Calculated properties

Calculations on a neutral hydrogen vacancy in K2CdAsH (P2_1/m) (30 atoms per supercell, pure elements as reference) with PBEsol (remark: doubtful: it relaxed to a cell whose proportions differ from the given one's by over 8%) yield a formation energy of 0.77 eV. Calculations on a neutral hydrogen interstitial in Zr4GeP2 (P2_1/m) (28 atoms per supercell, pure elements as reference) with r2SCAN+rVV10 yield a formation energy of -0.89 eV. With r2SCAN+SOC, we obtain for a neutral Zr vacancy (site 2 of 2) in Zr3Pd4Sb4 (I-42m) (33-atom cell, from the pure elements) (remark: doubtful: it includes the strain energy of another functional's geometry) a formation energy of 3.88 eV. Calculations on a neutral oxygen interstitial in HgZn2SSe2 (Pm) (24 atoms per supercell, pure elements as reference) with HSE06 (remark: doubtful: it includes the strain energy of another functional's geometry) yield a formation energy of 0.36 eV. With r2SCAN+D3(BJ)-ATM, we obtain for a neutral copper vacancy in L13 Pt3Cu (32-atom supercell, Pt-rich conditions) a formation energy of 0.60 eV. With r2SCAN+D3(BJ)-ATM+SOC, we obtain for a neutral Pd vacancy in Ba8Pd3Cu (R-3m) (24-atom cell, from the pure elements) (remark: doubtful: it includes the strain energy of another functional's geometry) a formation energy of 1.22 eV. Calculations on a neutral O interstitial in Ta8Zn (I4/mmm) (27-atom cell, Zn-rich) with r2SCAN yield a formation energy of -3.86 eV. Calculations on a neutral selenium vacancy in Na2Ga2O2SSe (Pm) (32 atoms per supercell, pure elements as reference) with PET-OMAD-S (machine-learned potential) yield a formation energy of 2.35 eV.